According to DFT-r2SCAN, AlNi5 (P4/mmm) has a net spin moment of 0.32 μB/atom.